Formula; Symmetry; Theory; Result
Ca₈AlSn₂ intermetallic; Immm; DFT (r2SCAN); "average net Bader charge per Ca atom 1.16 e; average net Bader charge per Al atom -3.56 e; average net Bader charge per Sn atom -2.85 e"
rubidium nickel hydride RbNiH₃; P6₃/mmc; DFT (r2SCAN); "average net Bader charge per Rb atom 0.80 e; average net Bader charge per Ni atom 0.41 e; average net Bader charge per H atom -0.40 e"
thallium barium tantalum sulfide TlBaTaS₄; Pnma; r2SCAN+rVV10; "average net Bader charge per Tl atom 0.67 e; average net Bader charge per Ba atom 1.54 e; average net Bader charge per Ta atom 2.05 e; average net Bader charge per S atom -1.07 e"
BaSrMgPd; R3m; r2SCAN+rVV10; "average net Bader charge per Ba atom 0.86 e; average net Bader charge per Sr atom 0.81 e; average net Bader charge per Mg atom 0.94 e; average net Bader charge per Pd atom -2.61 e"
oxovanadium(IV) hydroxide (VO(OH)₂); C2/c; r2SCAN+U+rVV10; "average net Bader charge per V atom 2.18 e; average net Bader charge per O atom -1.15 e; average net Bader charge per H atom 0.64 e"
sodium uranium titanium nitride Na₄U₃TiN₈; C2; DFT (r2SCAN); "average net Bader charge per Na atom 0.84 e; average net Bader charge per U atom 2.39 e; average net Bader charge per Ti atom 2.04 e; average net Bader charge per N atom -1.57 e"
strontium manganese hafnium oxide Sr₂MnHfO₆; P4/mmm; r2SCAN+U; "average net Bader charge per Sr atom 1.64 e; average net Bader charge per Mn atom 2.01 e; average net Bader charge per Hf atom 2.68 e; average net Bader charge per O atom -1.33 e"
YMg₂Ir intermetallic; Pnma; DFT (r2SCAN); "average net Bader charge per Y atom 1.51 e; average net Bader charge per Mg atom 1.30 e; average net Bader charge per Ir atom -4.10 e"
Zr5Au3B; P63/mcm; DFT (r2SCAN); "average net Bader charge per Zr atom 1.51 e; average net Bader charge per Au atom -1.92 e; average net Bader charge per B atom -1.82 e"
BaNpTiO6; P-31c; r2SCAN+U; "average net Bader charge per Ba atom 1.71 e; average net Bader charge per Np atom 2.81 e; average net Bader charge per Ti atom 2.36 e; average net Bader charge per O atom -1.14 e"
C32H24Br4N8O10Zn; P-1; r2SCAN+rVV10; "average net Bader charge per Zn atom 1.39 e; average net Bader charge per C atom 0.39 e; average net Bader charge per O atom -1.23 e; average net Bader charge per N atom -1.03 e; average net Bader charge per H atom 0.27 e; average net Bader charge per Br atom -0.02 e"
ScHf3Ge4; Pm; DFT (r2SCAN); "average net Bader charge per Sc atom 1.47 e; average net Bader charge per Hf atom 1.39 e; average net Bader charge per Ge atom -1.41 e"
Sr2ZnSe3; Pnma; r2SCAN+rVV10; "average net Bader charge per Sr atom 1.52 e; average net Bader charge per Zn atom 0.75 e; average net Bader charge per Se atom -1.26 e"
Li2PuI6; P-31m; r2SCAN+rVV10; "average net Bader charge per Li atom 0.91 e; average net Bader charge per Pu atom 1.83 e; average net Bader charge per I atom -0.61 e"
strontium nickel palladium germanide Sr₂Ni₃PdGe₄; P4̄m2; DFT (r2SCAN); "average net Bader charge per Sr atom 1.37 e; average net Bader charge per Ni atom -0.37 e; average net Bader charge per Pd atom -0.64 e; average net Bader charge per Ge atom -0.25 e"
Ag₂Te₄O₁₁; P1̄; DFT (r2SCAN); "average net Bader charge per Ag atom 0.74 e; average net Bader charge per Te atom 2.97 e; average net Bader charge per O atom -1.21 e"